First-principles data

formula  case  method  remark  mean cation Bader charge in cation plane 1 [e]  mean cation Bader charge in cation plane 2 [e]  mean cation Bader charge in cation plane 3 [e]  mean cation Bader charge in cation plane 4 [e]  mean cation Bader charge in cation plane 5 [e]  mean cation Bader charge in cation plane 6 [e]
shorted PbTiO3 FeCAP (P4mm phase, (001) orientation) with SrO-terminated SrRuO3(001) on both sides  17 cation planes thick, ending in TiO2, cubic perovskite SrRuO3 strained to fit the film, abrupt single-domain model, with Zr in place of all the outermost cations at its top interface, polarized away from the top interface, planes counted from the interface that the polarization points away from  r²SCAN+rVV10  not checked against measurements  2.60  1.37  2.32  1.43  2.31  1.43
tetragonal (P4mm) PbTiO3(001) sandwiched between short-circuited Pt(001) electrodes  17 cation planes thick, ending in TiO2, at -2% biaxial strain, fcc Pt strained to fit the film, abrupt single-domain model, planes counted from the interface that the polarization points away from  r²SCAN+rVV10  not checked against measurements  2.24  1.43  2.27  1.42  2.27  1.42
a shorted capacitor of polar (Pca21) Hf0.5Zr0.5O2 (001) between W(110) electrodes  8 cation planes thick, ordered alloy, bcc W strained to fit the film, abrupt single-domain model, polarization counted from cubic fluorite, with Ti in place of all the outermost cations at its top interface, polarized away from the top interface, planes counted from the interface that the polarization points away from  r²SCAN+rVV10  not checked against measurements  2.08  2.67  2.67  2.67  2.67  2.67